Calculations on Zr3HfN4 [C2/m] (uniaxial strain ∥ [010]: +1.6%) with LAK yield a density of states within about 0.2 eV of the Fermi level of 0.307 states/eV per atom.

Calculations on Al2PAs [R3m] with DFT (PBE) yield a mean electron mass of 0.32 m_e.

With PET-MAD-S 1.6 (machine-learned potential), we obtain for In3P2As [P3m1] a volume of 27 Å³/atom.

Calculations on zinc-blende gallium nitride [F-43m] (at p = 2 GPa) with HSE06@PBE yield a calculated band gap of 3.1 eV. Measurements on GaN (cubic, F-43m) at ambient pressure find a band gap of 3.3 eV.

Calculations on NiCoSi4 [R-3m] with MACE-MPA-0 (machine-learned potential) yield a volume of 13 Å³/atom.

With GFN1-xTB (tight binding), we obtain for beta-silicon nitride (+1% equibiaxial strain in (0001)) a mean electron mass of 1.23 m_e. In experiments on Si3N4 (amorphous), the electron mass is 0.5 m_e (film, approximate value).

Calculations on PdPtCo6 [P4/mmm] (constrained to the Co6PtNi lattice) with DFT-LDA yield a density of states within about 0.2 eV of the Fermi level of 1.223 states/eV per atom, a spin polarisation near the Fermi level of -52.07 % and a largest spin moment on one atom of 1.669 μB.

With PW91, we obtain for CdMnTe2 [Cm] (-1.5% uniaxial strain along [010]) a largest spin moment on one atom of 4.082 μB.